Calculated properties

HSE run on diamond cubic elemental silicon (No. 227), platinum–hydrogen defect pair (Pt_{Si}–H_{i}), charge 0, spin 1/2, about Cs symmetry, nucleus: Si with 4 Si at 2.35 to 2.36 Å, 3.95 Å from the atom with the most spin, mean of 2 alike finished: net spin on the atom (in its Voronoi cell) = 0.021 electrons, net s spin on the atom (in its PAW sphere) = 0.002 electrons, net p spin on the atom (in its PAW sphere) = 0.009 electrons
HSE run on 4H-SiC (P63mc), Co on Si's site, 4H polytype, charge 0, spin 1/2, on the hexagonal site of Si, about Cs symmetry, nucleus: Si with 4 C at 1.88 to 1.90 Å, 3.08 Å from the atom with the most spin, mean of 2 alike (remark: may be spin-contaminated) finished: net spin on the atom (in its Voronoi cell) = 0.000 electrons, net s spin on the atom (in its PAW sphere) = 0.002 electrons, net p spin on the atom (in its PAW sphere) = 0.001 electrons, net d spin on the atom (in its PAW sphere) = -0.003 electrons
HSE run on β-trisilicon tetranitride, interstitial iron atom (Fe_{i}), charge +1, spin 3/2, about S6 symmetry, nucleus: Si with 4 N at 1.72 to 1.75 Å, 2.8 Å from the atom with the most spin, mean of 6 alike finished: net spin on the atom (in its Voronoi cell) = -0.006 electrons, net p spin on the atom (in its PAW sphere) = -0.001 electrons, net d spin on the atom (in its PAW sphere) = -0.001 electrons
r2SCAN on HSE06 geometries run on wurtzite GaN (P63mc), interstitial F next to interstitial F, charge -1, spin 1/2, about Cs symmetry, nucleus: F with 1 Ga at 1.92 Å, part of the defect, 2.28 Å from the atom with the most spin, mean of 2 alike finished: net spin on the atom (in its Voronoi cell) = 0.037 electrons
PBEsol on HSE06 geometries run on ZB gallium monoarsenide, arsenic vacancy defect (VAs), charge +2, spin 1/2, about C3v symmetry, nucleus: Ga with 4 As at 2.45 to 2.46 Å, 7.83 Å from the atom with the most spin, mean of 6 alike (remark: this charge is never the stable one) finished: net spin on the atom (in its Voronoi cell) = 0.002 electrons
DD-PBE0 on HSE06 geometries run on monoclinic hafnium dioxide, nitrogen–nitrogen defect pair (NO–NO), charge +1, spin 1/2, on the O site with 3 Hf at a mean 2.08 Å and the O site with 3 Hf at a mean 2.08 Å, about C1 symmetry, nucleus: Hf with 5 O at 2.09 to 2.17 Å and 2 N at 2.10 to 2.19 Å, 2.1 Å from the atom with the most spin finished: net spin on the atom (in its Voronoi cell) = 0.000 electrons
r2SCAN on HSE06 geometries run on quartz (silicon(IV) oxide) (No. 154), arsenic–phosphorus defect pair (AsSi–PSi), charge -1, spin 1/2, about C1 symmetry, nucleus: O with 1 Si at 1.58 Å and 1 As at 2.07 Å, 2.07 Å from the atom with the most spin (remark: this charge is never the stable one) finished: net spin on the atom (in its Voronoi cell) = 0.056 electrons
PBEsol on HSE06 geometries run on zinc-blende Si0.5Ge0.5, boron–vacancy defect pair (BGe–VSi), an ordered alloy, charge -1, spin 1, about C3v symmetry, nucleus: Si with 4 Ge at 2.40 to 2.41 Å, 6.2 Å from the atom with the most spin, mean of 6 alike (remark: the ground state is unsure) finished: net spin on the atom (in its Voronoi cell) = 0.019 electrons
r2SCAN on HSE06 geometries run on Si2N2O (Cmc21), F on O's site next to a vacancy of Si, charge -1, spin 1, about C1 symmetry, nucleus: F with 1 Si at 1.58 Å, part of the defect, 3.01 Å from the atom with the most spin finished: net spin on the atom (in its Voronoi cell) = 0.000 electrons
PBEsol on HSE06 geometries run on ordered Hf0.5Zr0.5O2 (No. 7), carbon dopant on an oxygen site (CO), polar orthorhombic phase, Hf and Zr in alternate (001) planes, charge +3, spin 1/2, on the O site with 2 Hf and 2 Zr at a mean 2.19 Å, about C1 symmetry, nucleus: Hf with 7 O at 2.04 to 2.27 Å, 4.8 Å from the atom with the most spin finished: net spin on the atom (in its Voronoi cell) = 0.005 electrons
DD-PBE0 on HSE06 geometries run on monoclinic ZrO2 (P21/c), Fe on Zr's site, charge +1, spin 5/2, about C1 symmetry, nucleus: Fe with 6 O at 1.80 to 2.22 Å, part of the defect and with the most spin finished: net spin on the atom (in its Voronoi cell) = 3.592 electrons
r2SCAN on HSE06 geometries run on alpha-germanium, single vacancy (VGe), at the measured lattice, charge -3, spin 1/2, about C1 symmetry, nucleus: Ge with 4 Ge at 2.46 to 2.54 Å, 5.57 Å from the atom with the most spin (remark: probably depends on the cell's size; sensitive to the k-mesh) finished: net spin on the atom (in its Voronoi cell) = 0.060 electrons